Compound; Space group; System; Method; Remark; Result; measured
SrBe2PAs; No. 107; neutral point defect V_Be, 25-atom supercell; DFT-HSE06; doubtful: the moment doesn't fit the electron count, so bands are partly filled on this k-mesh; "calculated maximum gap around the Fermi energy 0.951 eV; calculated gap between the highest occupied and lowest unoccupied levels 0.000 eV; total spin moment per cell 0.999 μB; largest atomic spin magnetic moment 0.120 μB"; -
La4YCu5(110); No. 123; slab thickness = 5.0 Å; r²SCAN+SOC; -; density of states within about 0.2 eV of the Fermi energy 1.212 states/eV per atom; -
AlN; No. 136; -; r²SCAN0; -; "calculated maximum gap around the Fermi energy 6.331 eV; calculated gap between the highest occupied and lowest unoccupied levels 6.331 eV"; AlN (wurtzite, P63mc): band gap = 6.2 eV (300 K, direct)
YSc2InN4; Pmmm; neutral Ar interstitial, 32-atom cell; HSE03; -; "calculated maximum gap around the Fermi energy 1.635 eV; calculated gap between the highest occupied and lowest unoccupied levels 1.635 eV"; -
Ca3La3Pd4; No. 5; point defect Li_Pd (site 1 of 3), on 1 of 12 sublattice sites; DFT-HSE06; doubtful: it includes the strain energy of another functional's geometry; ΔE_sub 2.08 eV; -
LaCoIrGe2(100); No. 119; slab thickness = 8.2 Å; DFT-r2SCAN; -; density of states within about 0.2 eV of the Fermi energy 0.533 states/eV per atom; -
SrCaRhAgN; No. 47; -; DFT-PBEsol; -; "density of states within about 0.4 eV of the Fermi energy 0.383 states/eV per atom; shear modulus (VRH average) 39.10 GPa; E_Hill 100.2 GPa; excess enthalpy over a mechanical mixture of P4/mmm Ca2RhAgN and P4/mmm Sr2RhAgN 15.29 meV atom⁻¹; isotropic Poisson ratio (VRH) 0.281; aggregate compressional wave velocity V_P 4.699 km/s"; -
BaCu2Si; No. 166; neutral point defect Si_Cu, 32-atom supercell, elemental reference states; r²SCAN+SOC; doubtful: it includes the strain energy of another functional's geometry; defect formation enthalpy ΔH_f 0.20 eV; -
InPd4BiSb2; No. 44; -; DFT-r2SCAN; -; enthalpy of formation -0.43 eV atom⁻¹; -
GeSi8C; R3m; Ga substituting for Si (site 1 of 8), 1 in 32; DFT-HSE06; -; ΔE_sub 0.86 eV; -
Fe5Co5PtNi; Imm2; neutral Co vacancy (site 2 of 5), 24-atom cell; DFT-r2SCAN; -; "density of states within about 0.4 eV of the Fermi energy 0.479 states/eV per atom; spin polarization near the Fermi level -48.32 %; total spin moment per cell 48.36 μB; largest atomic spin magnetic moment 3.271 μB"; -
Nb2C; P-3m1; O substituting for C, 1 in 9; DFT-PBEsol; -; ΔE_sub -2.09 eV; -
Br2ICl; No. 12; -; PET-MAD-S 1.6+D3(BJ) (machine-learned potential); -; "shear modulus (VRH average) 5.49 GPa; E_Hill 14.11 GPa; frequency of the highest optical mode at Γ in the computed cell 269.2 1/cm; excess enthalpy over a mechanical mixture of Cmcm BrCl and Cmcm BrI -27.98 meV atom⁻¹; isotropic Poisson ratio (VRH) 0.285"; -
Ca2ZnNAs; P21/m; (010) surface, 5.7 Å film; DFT-PBEsol; -; γ_surf 1.10 J/m^2; -
BaMgS2O8; No. 148; point defect Te_S, on 1 of 8 sublattice sites; DFT-PBEsol; -; ΔE_sub 4.14 eV; -
ScPd6Ga2(010); No. 12; slab thickness = 9.0 Å; DFT-HSE06; -; work function Φ 4.43 eV; -
CsNaTe; P4/nmm; (100) surface, 13.1 Å film; DFT-PBEsol; -; IP 3.82 eV; -
D022 VAl3; No. 139; point defect Pb_Al (site 1 of 2), on 1 of 27 sublattice sites; DFT-HSE06; -; density of states within about 0.4 eV of the Fermi energy 0.108 states/eV per atom; -
BaCaZn; P4/nmm; (110) surface, 5.4 Å film; DFT-HSE06; doubtful: it includes the strain energy of another functional's geometry; γ_surf 0.41 J/m^2; -
Au2Ag6Sb(010); No. 71; slab thickness = 13.0 Å; DFT-HSE06; doubtful: it includes the strain energy of another functional's geometry; γ_surf 0.84 J/m^2; -
CaHSBr(11-20); No. 186; slab thickness = 6.5 Å; r²SCAN+SOC; doubtful: it includes the strain energy of another functional's geometry; γ_surf 0.36 J/m^2; -
Nb3V8Mo; No. 156; -; TM; -; density of states within about 0.4 eV of the Fermi energy 0.888 states/eV per atom; -
Mg2BiO4; No. 141; neutral point defect C_i, 28-atom supercell, elemental reference states; DFT-r2SCAN; doubtful; defect formation enthalpy ΔH_f 0.12 eV; -
scheelite ZrGeO4; -; point defect Mn_Ge, Mn doping level: 12.5%; DFT-HSE06; -; "length of lattice vector a 4.865 Å; unit cell dimension c 10.53 Å; ⟨d_NN⟩ (dopant site, 4-fold coordination) 1.802 Å; relative variation of the volume per atom -0.084 %"; -
YNbAsO; No. 129; -; DFT-r2SCAN; -; volume 17.6 Å³/atom; -
ordered HfAs0.5P0.5(11-20); No. 194; slab thickness = 9.2 Å; WC; -; density of states within about 0.2 eV of the Fermi energy 0.463 states/eV per atom; -
AuGeAs2; No. 122; neutral point defect V_Ge, 32-atom supercell, elemental reference states; r²SCAN+rVV10; -; defect formation enthalpy ΔH_f 2.08 eV; -
VPd2Ag; No. 123; -; DFT-r2SCAN; -; density of states within about 0.4 eV of the Fermi energy 0.829 states/eV per atom; -
Zr2NiSi3; No. 69; neutral point defect Ni_Si (site 2 of 2), 24-atom supercell; r²SCAN+rVV10; -; density of states within about 0.4 eV of the Fermi energy 0.409 states/eV per atom; -
Rh3Cu3Ni2; No. 38; -; DFT-PBEsol; doubtful; magnetic moment 0.14 μB per atom; -
CaIr2Zn4(101); No. 139; slab thickness = 12.3 Å; DFT-PBEsol; -; density of states within about 0.2 eV of the Fermi energy 0.581 states/eV per atom; -
ordered Zr0.75Ti0.25Se0.5Te1.5; No. 10; atomically thin sheet, 2-layer-thick film; r²SCAN+D3(BJ); -; calculated band gap 0.00 eV; -